Simulation summary

GGA-PBEsol predicts that AuCu8Ni2 (0 0 1) [C2/m] (16.5 Å slab) has a work function of 4.53 eV.

r²SCAN predicts that AgPd3Zn (0 0 1) [C2/m] (21.1 Å slab) has a work function of 4.40 eV.